DFT results

atomic N adsorbed on Si(111), with one OH on each top Si atom, coverage 0.87 per nm²
functional: r²SCAN+rVV10
remark: a self-trapped state could be lower; the gap nearly closes, so it's sensitive to the cell and method; an idealized termination; a bond of the surface opens
vacuum-level change caused by the adsorbate: -0.15 eV
absolute value of the Hirshfeld magnetic moment on the adsorbate: 0.02 μB